Calculated properties

When the (111) facet of Ga3Mg3Li (Cmcm, no. 63) is calculated with r2SCAN, the surface energy σ is 0.72 J/m². We ran r2SCAN on Bi2TcSc6 (P-62m, no. 189) and found that its G-modulus is 45 GPa and its E-modulus is 111 GPa. When manganese tungstate (P2/c, no. 13) is calculated with Boltzmann equation in r²SCAN+U (remark: without scattering by spins), the κ_lat anisotropy ratio (max/min) at 300 K from BTE calculations using r2SCAN with a Hubbard U correction is 2.14, the lowest directional κ_L at 300 K (r2SCAN+U, phonon BTE) is 3.60 W m-1 K-1, the κ_l,avg (300 K, phonon BTE, r2SCAN+U) is 5.44 W m-1 K-1 and the mean phonon thermal conductivity κ_ph at 300 K and 50 nm grain size calculated using r2SCAN with a Hubbard U correction is 3.6 W m-1 K-1. When the (11-1) facet of Sn2CuSb3 (Cc, no. 9) is calculated with r2SCAN, the surface energy σ is 0.50 J/m². When AuNaSb (F-43m, no. 216) is calculated with the Boltzmann equation for a metal (r²SCAN, scaled by Ziman's formula, with PBEsol's spin-orbit correction), the ρ_ph(77 K) from Ziman's formula (r2SCAN, with any SOC correction) is 5.20 μΩ-cm. When GaPtHo (Pnma, no. 62) is calculated with r2SCAN, the ΔE_f is -1.23 eV atom⁻¹. We ran r2SCAN on Ga2NaCsH8 (R-3, no. 148) and found that its B_0 is 11 GPa. When BaTh3As4 (P63/mmc) is calculated with linear response in r²SCAN, the λ is 0.28.